1. K4SiGeP4 (I222), uniaxially strained by -1% along [001]: DFT-r2SCAN min. optical phonon freq. at Γ (imag. as negative) 79.54 cm-1, ⟨ε∞⟩ 5.188, long-wavelength index of refraction (isotropic average) 2.278
2. NbVW (P-3m1): DFT-PBEsol min. optical phonon freq. at Γ (imag. as negative) 136.2 cm-1
3. scandium ruthenium cobalt carbide (ScRuCo2C) (P4/mmm), ε_biax = +2% in the (001) plane, all other strains zero: DFT-PBEsol min. optical phonon freq. at Γ (imag. as negative) 157.0 cm-1
4. In4Al2P3As3 (P3m1), P = 4 GPa: DFT-PBEsol min. optical phonon freq. at Γ (imag. as negative) 28.20 cm-1